Simulation summary

an isolated pair of neutral F and Sb atoms, lowest electronic state found, relative to the separate atoms; scalar-relativistic CCSD(T) (remark: not checked against measurements); two-body interaction energy at 0.2 Å separation: 8435.9 eV; two-body interaction energy at 0.25 Å separation: 5192.9 eV; two-body interaction energy at 0.3 Å separation: 3417.0 eV; two-body interaction energy at 0.35 Å separation: 2381.1 eV; two-body interaction energy at 0.4 Å separation: 1716.3 eV; two-body interaction energy at 0.45 Å separation: 1249.5 eV
the reaction CH2C(O)CHCHCH* → CH2C(O)CHCCH* + H* on Mo(110); rev-vdW-DF2; C-H bond length in the transition state (breaking bond): 1.43 Å; imaginary frequency of the transition state (magnitude, rigid slab): 801 cm⁻¹; Q_ads^TS (Bader, net): -2.02 e; zero-point energy correction to the forward activation energy: -0.14 eV
gas-phase reaction AlCl2(OCH2CF3) → AlCl2 + OCH2CF3; ωB97M-V//PBE0-D3(BJ) (remark: not checked against measurements); bond dissociation enthalpy (BDE) at 298 K: 493.2 kJ mol⁻¹; G(products) − G(reactants) at 298 K and 1 bar: 436 kJ mol⁻¹; G(products) − G(reactants) at 500 K and 1 bar: 396 kJ mol⁻¹; G(products) − G(reactants) at 700 K and 1 bar: 356 kJ mol⁻¹
HfO2-covered, indium-terminated InAs(001), In atom (bonded to 4 As at 2.64 to 2.66 Å; 6.6 Å into the InAs from the interface) in a stack; HSE06 ΔSCF (remark: atoms' shifts narrowly missed their lab check; one small model of the interface); In 3d binding energy shift relative to the average inside the InAs layer: 0.02 eV
InGaZnO4 (amorphous), O atom (bonded to 1 In, 1 Ga and 1 Zn; 2.92 Å from the defect) at an O vacancy (charge 0; the missing O was bonded to 1 In and 3 Zn; nearest metals In at 1.5 Å, Zn at 2.0 Å, Zn at 2.1 Å, Zn at 2.2 Å and Ga at 3.9 Å); LAK on r²SCAN geometries (remark: such values missed their lab check; a learned potential made the glass); ¹⁷O C_Q: 5.48 MHz
Ge(100)-(2×1):H with one H per dimer atom, Ge2H6 adsorbed, simulation cell cross-section 1.28 nm²; transition-state theory on optB88-vdW//r²SCAN+rVV10 (remark: not checked against measurements); log10 of the molecular desorption rate constant in s⁻¹ at 150 °C: 11.5; log10 of the molecular desorption rate constant in s⁻¹ at 250 °C: 12.3; log10 of the molecular desorption rate constant in s⁻¹ at 350 °C: 12.9
wurtzite AlN (space group P63mc), Sc on Al's site next to interstitial H, charge +1, Cs symmetry, local vibrational mode: the 3rd highest of 3, a bend or wag of H across its bond to N; r2SCAN; harmonic vibrational wavenumber: 979 cm⁻¹
SiC (space group #186), 1/3[2-1-10](0001) slip, 4H polytype, shuffle set, free-hole concentration 2×10²⁰ cm⁻³; r2SCAN (remark: not checked against measurements); unstable stacking energy, atoms relaxed only perpendicular to the fault plane: 4271 mJ/m²; position of the unstable stacking fault as a fraction of the slip vector (normal relaxation only): 0.5; τ_max (relaxed only along the normal): 44.85 GPa